Calculated properties

Crystal; Symmetry; System; Functional; Remark; Result
monoclinic Ga2O3; -; Os replacing Ga (Os_Ga), at the Ga site with 6 O neighbors (average distance 2.00 Å), spin moment 3 μB in the +2 charge state and 2 μB in the +1 charge state; r2SCAN meta-GGA; "from an extrapolated curve; such barriers missed their lab check, and real ones can be far lower"; classical electron-capture energy barrier from the crossing of the configuration-coordinate curves, initial charge +2 0.30 eV
cubic Y2O3; Ia-3; N replacing O (N_O), N↑ − N↓ equivalent to 1 μB at q = +2 and 0 μB at q = +1; r2SCAN meta-GGA; "one charge is never the lowest (negative U); the spin is unsure; such barriers missed their lab check, and real ones can be far lower"; "classical electron-capture energy barrier from the crossing of the configuration-coordinate curves, initial charge +2 1.34 eV; Marcus barrier for conduction-band electron capture by the +2 charge state 1.02 eV"
4H-SiC; P6_3mc; Ru interstitial (Ru_i), N↑ − N↓ equivalent to 0 μB at q = 0 and 1 μB at q = -1; DD-r²SCAN; "one charge is never the lowest (negative U); such barriers missed their lab check, and real ones can be far lower"; "classical electron-capture energy barrier from the crossing of the configuration-coordinate curves, initial charge 0 0.14 eV; Marcus barrier for conduction-band electron capture by the 0 charge state 0.12 eV; Marcus barrier for hole capture in charge state -1 0.93 eV"
GaN; -; Ge replacing Ga paired with F replacing N (Ge_Ga–F_N), N↑ − N↓ equivalent to 0 μB at q = +3 and 1 μB at q = +2; DD-r²SCAN; "one charge is never the lowest (negative U); the pair isn't bound at some charges; one vibration describes it poorly; from an extrapolated curve; such barriers missed their lab check, and real ones can be far lower"; "classical electron-capture energy barrier from the crossing of the configuration-coordinate curves, initial charge +3 0.00 eV; Marcus barrier for conduction-band electron capture by the +3 charge state 0.02 eV; Marcus barrier for hole capture in charge state +2 0.00 eV"
rutile TiO2; -; Ir replacing Ti (Ir_Ti), N↑ − N↓ equivalent to 3 μB at q = +2 and 2 μB at q = +1; HSE06 hybrid DFT; "depends on the cell's size; the host also self-traps holes; such barriers missed their lab check, and real ones can be far lower"; "classical barrier for hole capture at charge state +1 (configuration-coordinate diagram) 0.01 eV; Marcus barrier for hole capture in charge state +1 0.01 eV"
monoclinic HfO2; P21/c; In on Hf's site next to Nb on Hf's site, net spin 1 μB at charge -1 and 2 μB at charge -2, in a metastable form at charge -1; HISS; "the pair isn't bound at some charges; such barriers missed their lab check, and real ones can be far lower"; "classical electron-capture energy barrier from the crossing of the configuration-coordinate curves, initial charge -1 0.02 eV; Marcus barrier for conduction-band electron capture by the -1 charge state 0.02 eV"
alpha-Al2O3; -; Ta interstitial (Ta_i), spin magnetic moments of 2 and 1 μB in charge states -1 and -2, respectively, metastable in charge state -2; r2SCAN meta-GGA; "one charge is never the lowest (negative U); the spin is unsure; such barriers missed their lab check, and real ones can be far lower"; "classical electron-capture energy barrier from the crossing of the configuration-coordinate curves, initial charge -1 0.02 eV; Marcus barrier for conduction-band electron capture by the -1 charge state 0.02 eV"
β-Si3N4; P63/m; B on Si's site next to C on N's site, on the N site with 3 Si neighbours at a mean 1.73 Å, net spin 0 μB at charge 0 and 1 μB at charge -1; HISS; "from an extrapolated curve; such barriers missed their lab check, and real ones can be far lower"; classical electron-capture energy barrier from the crossing of the configuration-coordinate curves, initial charge 0 0.05 eV
AlN; -; vacancy on the Al sublattice paired with C replacing N (V_Al–C_N), spin magnetic moments of 0 and 1 μB in charge states 0 and -1, respectively, metastable in charge state 0; HSE06 hybrid DFT; "one charge is never the lowest (negative U); the same atoms are lower as another defect; a lower electronic state was found; such barriers missed their lab check, and real ones can be far lower"; "classical barrier for hole capture at charge state -1 (configuration-coordinate diagram) 0.01 eV; Marcus barrier for hole capture in charge state -1 0.01 eV"
h-BN; P63/mmc; B on N's site, net spin 1 μB at charge -1 and 0 μB at charge -2; r2SCAN meta-GGA; "one vibration describes it poorly; such barriers missed their lab check, and real ones can be far lower"; "classical electron-capture energy barrier from the crossing of the configuration-coordinate curves, initial charge -1 0.02 eV; Marcus barrier for conduction-band electron capture by the -1 charge state 0.02 eV"
Si; -; substitutional Sb atom paired with a substitutional C atom (Sb_Si–C_Si), N↑ − N↓ equivalent to 1 μB at q = 0 and 0 μB at q = -1; HSE06 hybrid DFT; "from an extrapolated curve; such barriers missed their lab check, and real ones can be far lower"; classical barrier for hole capture at charge state -1 (configuration-coordinate diagram) 1.47 eV